DFT results

| crystal | space group | case | method | remark | result |
|---|---|---|---|---|---|
| CaCu2AlS4 | I-42m | - | MS2 | doubtful: the average over energy may be far from the value at the Fermi level itself, and can even change the other way | density of states within about 0.2 eV of the Fermi level 0.383 states/eV per atom |
| Al4AsS3 | I4/mmm | uniaxial [001] strain of +1.2% | HSE06 | - | density of states within about 0.2 eV of the Fermi level 0.297 states/eV per atom; energy relative to the unstrained cell 1.074 meV/atom; uniaxial stress, positive in tension 1.473 GPa |